{"formula": "short-circuited Mo(110)/wurtzite Al0.67Sc0.33N(0001)/Mo(110) capacitor", "case": "8 cation planes thick, ordered alloy with zigzag chains of the rarer cation, bcc Mo strained to fit the film, abrupt single-domain model, with 1/3 N added for each outermost cation at its top interface, polarized away from the top interface, planes counted from the interface that the polarization points away from", "xc": "r2SCAN+rVV10", "remark": "not checked against measurements; an electrode reconstructed", "PDOS of cation plane 7 at the Fermi level [per eV per cation]": 0.010, "PDOS of cation plane 8 at the Fermi level [per eV per cation]": 0.050}
{"formula": "gaseous HfCl3", "case": "name: hafnium trichloride", "xc": "G0W0@ωB97X-D3(BJ)//ωB97X-D3(BJ)", "remark": "not checked against measurements", "E_B of occupied level 1 (numbered from the HOMO, degenerate levels grouped) [eV]": 8.0, "E_B of occupied level 2 (numbered from the HOMO, degenerate levels grouped) [eV]": 12.2, "E_B of occupied level 3 (numbered from the HOMO, degenerate levels grouped) [eV]": 12.6, "E_B of occupied level 4 (numbered from the HOMO, degenerate levels grouped) [eV]": 13.4, "E_B of occupied level 5 (numbered from the HOMO, degenerate levels grouped) [eV]": 14.1, "E_B of occupied level 6 (numbered from the HOMO, degenerate levels grouped) [eV]": 24.9}
{"formula": "H3O⁺-assisted hydrolysis of the Hf–N bond of HfF3-NH2 (a model cluster for the oxidized hafnium nitride surface) in water", "case": "3 extra explicit H2O, [etchant] = 1 M, hydrolysis pathway", "xc": "LC-ωPBE-D3(BJ)/SMD//B3LYP-D4", "remark": "this method missed its lab check; the metal has fewer neighbors than in many solids, so may react far more easily than its film; the metal may hold too few waters; ωB97M-V's barriers on metals are below measured ones", "ΔG‡ at 25 °C (maximum rise in G from the reactants or any prior minimum) [kJ mol⁻¹]": 48.3, "log10(k_Eyring/s⁻¹) per bond at 25 °C with 1 mol/L etchant": 4.3}
{"formula": "H2 adsorbed on Al/Ir-terminated IrAl(110) precovered with 8.8 Cl per nm²", "case": "1.02 nm² cell", "xc": "rev-vdW-DF2", "remark": "this method missed its lab check on clean surfaces", "E_ads (negative if bound) [eV]": -0.05}
{"formula": "the reaction IrH(PF3)4* → IrH(PF3)3* + PF3* on Ir(111) precovered with 5.6 CO per nm²", "case": "1.61 nm² cell", "xc": "harmonic transition-state theory on optB88-vdW//rev-vdW-DF2", "remark": "the same calculation in rev-vdW-DF2 missed its lab check on clean surfaces' barriers; no saddle was found on the path", "log₁₀(k_−1/s⁻¹), reverse step, per site with θ = 1 for each reacting adsorbate, T = 300 °C": -16.9, "log10 of the reactive sticking coefficient at 300 °C, neglecting site blocking by the layer": -6.2}
{"formula": "m-hafnium dioxide", "case": "sulfur-tin pair (S(O)–Sn(Hf)), ground-state structure at each charge state q", "xc": "r2SCAN", "remark": "its two charges lie on unlike sites or axes; not checked against measurements", "(2+/0) charge transition level above the VBM [eV]": 1.02, "linear pressure coefficient of ε(+2/0) − E_VBM [meV/GPa]": 5, "pressure coefficient of the energy separation from the (+2/0) level up to the CBM [meV/GPa]": 0}
{"formula": "a single Ti adatom on Al(111) under 1.5% of biaxial tension", "xc": "PBEsol", "remark": "not checked against measurements", "ΔE_hop, easy direction [eV]": 0.185, "surface exchange barrier [eV]": 0.421}
{"formula": "Ti", "sg": "P63/mmc", "case": "Pd migration by the interstitial mechanism", "xc": "r2SCAN", "remark": "not checked against measurements; a lower path may be missing", "formation energy of the highest transition state for Pd migration, referenced to bulk Pd [eV]": 1.58}
{"formula": "amorphous In-Zn oxide (In:Zn = 5:1)", "case": "O atom (bonded to 4 In; 3.50 Å from the defect) at an O vacancy holding two H (charge +2; as one H on metal and a hydroxyl; the missing O was bonded to 2 In and 1 Zn; nearest metals Zn at 1.8 Å, In at 2.2 Å, In at 2.5 Å, In at 3.4 Å and In at 3.4 Å)", "xc": "HSE06 on r2SCAN geometries", "remark": "such values missed their lab check; a learned potential made the glass", "electric quadrupole coupling constant C_Q of the O-17 nucleus [MHz]": 3.88}
{"formula": "step in which adsorbed AlCl2 and adsorbed NiCl2 react to give adsorbed AlCl3 and adsorbed NiCl on Al-terminated Ni2Al3(10-11)", "xc": "rev-vdW-DF2", "remark": "this method missed its lab check; the path may rise further; only an estimate, as no saddle converged", "ΔE‡ from the separately adsorbed reactants [eV]": 0.50}
{"formula": "AlN(10-10) surface with each top-layer Al capped by one NH2 and each top-layer N by one H", "case": "band of the wag of NH2 bonded to Al (one mode per cell) at the reacting site after the step N-H* + Hf(NMe2)4 → N-Hf(NMe2)3* + HNMe2, cell area 0.9 nm²", "xc": "r2SCAN+rVV10", "remark": "not checked against measurements; noisy force constants; the product may have lower forms; less sure, as it couples to atoms that were held", "per-cell infrared absorption intensity for light polarized normal to the surface [km/mol]": 1.3}
{"formula": "gas-phase addition MoO2(acac)2 + BH3 → MoH(O)(BH2O)(acac)2", "case": "acac: acetylacetonate", "xc": "PW6B95-D3(BJ)//ωB97X-D3(BJ)", "remark": "not checked against measurements", "Δ_rH(298 K) [kJ mol⁻¹]": -63.5}
{"formula": "a-In-Ga-O (cation ratio In:Ga = 1:5)", "case": "O atom (bonded to 3 Ga at 1.81 to 2.01 Å), pristine, quenched model 8", "xc": "r2SCAN with semicore states", "remark": "such values missed their lab check; a learned potential made the glass", "electric quadrupole coupling constant C_Q of the O-17 nucleus [MHz]": 5.18}
{"formula": "gas-phase dissociation Cu(nacnac)(N2) → Cu(N2) + nacnac", "case": "nacnac: N,N'-dimethyl-2,4-pentanediiminato", "xc": "B2GP-PLYP-D3(BJ)//ωB97X-D3(BJ)", "remark": "not checked against measurements; spin-contaminated; a ligand is only loosely held, with no true bond", "ΔE_diss(0 K) [eV]": 4.48}
{"formula": "nickel monoaluminide", "sg": "Pm-3m, no. 221", "case": "vacancy-assisted chromium migration, on the Al sublattice, in a pair with one Al vacancy", "xc": "PBEsol on r2SCAN geometries", "remark": "not checked against measurements; activation energies built on it missed their lab check", "3D migration barrier [eV]": 2.38, "peak energy of the highest impurity–vacancy exchange step, measured from the most strongly bound impurity–vacancy pair [eV]": 2.38}
{"formula": "a-In-Zn-O (cation ratio In:Zn = 1:1)", "case": "Zn atom (bonded to 4 O; 2.50 Å from the defect) at interstitial H (charge -1; as a hydroxyl; nearest metals In at 2.2 Å, Zn at 2.3 Å, Zn at 2.3 Å, Zn at 2.5 Å and Zn at 2.8 Å)", "xc": "HSE06 on r2SCAN geometries", "remark": "such values missed their lab check; a learned potential made the glass; it may ionize in a larger cell; metals trap two of the electrons, and in HSE06 such forms are almost never as stable as charge +1", "⁶⁷Zn quadrupole coupling constant (C_Q) [MHz]": -18.9}
{"formula": "scandium trialuminide", "sg": "Pm-3m, no. 221", "case": "randomly distributed substitutional P on Al sites, defect-to-lattice-site ratio 5.8:100, corresponding to 8% of the aluminum positions", "xc": "PBEsol", "typical nearest-neighbor distance d(P–P) [Å]": 3.48, "typical interatomic distance from phosphorus to the closest scandium atom [Å]": 2.72, "typical interatomic distance from phosphorus to the closest aluminum atom [Å]": 2.76, "typical nearest-neighbor distance d(Sc–Sc) [Å]": 3.90, "typical interatomic distance from scandium to the closest aluminum atom [Å]": 2.83, "typical nearest-neighbor distance d(Al–Al) [Å]": 2.83}
{"formula": "amorphous In-Ga-Zn oxide (In:Ga:Zn = 10:1:1)", "case": "O atom (bonded to 3 In at 2.06 to 2.12 Å) (the higher in coupling of 2 such), defect-free, quenched sample 6", "xc": "r2SCAN with semicore states", "remark": "such values missed their lab check; a learned potential made the glass", "electric quadrupole coupling constant C_Q of the O-17 nucleus [MHz]": 4.80}
{"formula": "amorphous multicomponent oxide with In, Ga and Zn cations in a mole ratio of 5:1:3", "case": "In atom (bonded to 6 O; to 5 O without the defect; 3.19 Å from the defect) at an O vacancy holding one H (charge -1; as H on metal; the missing O was bonded to 2 In and 2 Zn; nearest metals In at 1.6 Å, In at 2.0 Å, Zn at 2.1 Å, Zn at 3.2 Å and Zn at 3.5 Å)", "xc": "LAK on r2SCAN geometries", "remark": "such values missed their lab check, which had only other elements; a learned potential made the glass; metals trap two of the electrons, and in HSE06 such forms are almost never as stable as charge +1", "¹¹⁵In C_Q [MHz]": -210}
{"formula": "bilayer of GaSe-type GaInS2 (S-Ga-In-S from the bottom) on PtSe2 sliding from AbC AbbA to AbC BccB stacking", "case": "bottom-up stacking notation, uppercase anions, strained into a commensurate 1×1 cell", "xc": "optB86b-vdW", "remark": "not checked against measurements", "lattice constant [Å]": 3.717, "change in the electrostatic potential jump, upper minus lower vacuum [mV]": -83.8, "switchable out-of-plane polarization P_2D (half the absolute change in dipole per area) [pC/m]": 0.371}
{"formula": "C on Ga's site with added H near the interface of Al2O3 on GaN(0001)", "case": "interface 1 (Al2O3 on Ga-polar GaN(0001)), 3.3 Å into the GaN", "xc": "HSE06", "remark": "one site in one model; the passivant doesn't stay bonded at the defect; not checked against measurements", "passivation energy referenced to molecular H2 (negative = exothermic, E_F at mid-gap of GaN) [eV]": -0.99}
{"formula": "Ga-N bond breaking by H2PO4⁻(aq) in GaN modeled as a Ga(OH)2(H2O)-NHGa(OH)2(H2O) cluster", "case": "pathway with the entering group first bound to the metal, at 1 M etchant with 3 more explicit waters", "xc": "ωB97M-V/C-PCM//B3LYP-D4", "remark": "this method missed its lab check; includes the metal's uptake of water; the metal may hold too few waters; forms with a further bridge, which can be much lower, were left out", "Gibbs free energy of the first transition state (Ga-O bond formation) relative to the separated reactants at 25 °C [kJ mol⁻¹]": -13.5}
{"formula": "CH3OH adsorbed on the Ru(0001) surface precovered with 5.9 × 10^14 CO/cm²", "case": "surface cell area 1.02 nm²", "xc": "rev-vdW-DF2", "remark": "this method missed its lab check on clean surfaces", "E_ads (negative if bound) [eV]": -1.06, "change in adsorption energy relative to the clean surface (positive = weaker binding) [eV]": -0.30}
{"formula": "amorphous In-Ga oxide (In:Ga = 3:1)", "case": "In atom (bonded to 5 O and 1 H; to 6 O without the defect; 2.22 Å from the defect) at an O vacancy holding two H (charge +2; as one H on metal and a hydroxyl; the missing O was bonded to 4 In; nearest metals In at 2.2 Å, In at 2.2 Å, In at 2.2 Å, In at 2.7 Å and In at 3.8 Å)", "xc": "r2SCAN", "remark": "such values missed their lab check, which had only other elements; a learned potential made the glass; the sign means little, as η is near 1", "¹¹⁵In C_Q [MHz]": 141, "asymmetry parameter η of the electric field gradient tensor": 0.91}